With r²SCAN+U, we obtain for Li$_{4}$FeSi$_{2}$O$_{7}$ (Cc, monoclinic) a saturation magnetization of 0.33 T.
With r2SCAN, we obtain for La$_{2}$Co$_{3}$Sn (R$\bar{3}$m, rhombohedral) a saturation magnetization of 0.37 T and an electron spin polarisation at ε$_{F}$ of -8 %.
With r2SCAN, we obtain for Rb2ScPu3O12 (C2) a saturation magnetization of 0.18 T.
Calculations on CuMnSe$_{2}$ (P$\bar{4}$m2, tetragonal) with r2SCAN yield a saturation magnetization of 0.52 T and an electron spin polarisation at ε$_{F}$ of 100 %.
With r2SCAN, we obtain for FeCuGe (P4/nmm, tetragonal) a saturation magnetization of 0.67 T and an electron spin polarisation at ε$_{F}$ of -13 %.
With r²SCAN+U, we obtain for Ra4YMn3O12 (R-3m) a saturation magnetization of 0.32 T and an electron spin polarisation at ε$_{F}$ of 93 %.
With r2SCAN, we obtain for YNi$_{4}$Au (F$\bar{4}$3m, cubic) a saturation magnetization of 0.19 T and an electron spin polarisation at ε$_{F}$ of -72 %.
Calculations on Ca$_{3}$Ni$_{2}$V$_{3}$O$_{12}$ (I$\bar{4}$2d, tetragonal) with r²SCAN+U yield a saturation magnetization of 0.15 T.
Calculations on RbRa$_{4}$O$_{5}$ (C2/m, monoclinic) with r2SCAN yield a saturation magnetization of 0.050 T and an electron spin polarisation at ε$_{F}$ of -100 %.
Calculations on RaPuS$_{3}$ (Pnma, orthorhombic) with r²SCAN+rVV10 yield a saturation magnetization of 0.33 T.
With r2SCAN, we obtain for Y$_{3}$NpS$_{4}$ (R$\bar{3}$m, rhombohedral) a saturation magnetization of 0.29 T and an electron spin polarisation at ε$_{F}$ of 9 %.
With r²SCAN+rVV10, we obtain for C$_{24}$H$_{22}$CuN$_{4}$O$_{8}$ (P$\bar{1}$, triclinic) a saturation magnetization of 0.021 T.